Within r2SCAN on HSE06 geometries, Ca_Al-Be_Al in aluminum nitride (charge -1, spin 1/2, about C1 symmetry, nucleus: N with 1 Be at 1.79 Å, 2 Al at 1.90 to 1.92 Å and 1 Ca at 2.21 Å, with the most spin) is found to have a quadrupole coupling eQVzz/h of ¹⁴N of 4.71 MHz and a net spin on the atom (in its Voronoi cell) of 0.716 electrons.